First-principles data

[AK13] rhombohedral InGaAl3Sb5 (space group R3m): electron effective mass = 0.10 m₀
[optB88-vdW] HfNb2Ru3 (space group P4/mmm): DOS within ~0.2 eV of E_F = 1.206 states/eV per atom